DFT results

With DFT-r2SCAN, we obtain for Y<sub>2</sub>Rh<sub>2</sub>Al<sub>3</sub> (No. 12) an electron occupation of the 4d subshell per yttrium atom of 2.0, an occupied Y 4d band center relative to the Fermi level of -2.41 eV, an electron occupation of the 4d subshell per rhodium atom of 8.5, an occupied Rh 4d band center relative to the Fermi level of -2.87 eV, an electron occupation of the 3p subshell per aluminum atom of 2.2 and an occupied Al 3p band center relative to the Fermi level of -3.03 eV.
Calculations on Ta2O5 (Pmma) with DFT-r2SCAN yield an electron occupation of the 5d subshell per tantalum atom of 2.3, an occupied Ta 5d band centre relative to the VBM of -4.23 eV, an electron occupation of the 2p subshell per oxygen atom of 4.9 and an occupied O 2p band centre relative to the VBM of -2.89 eV.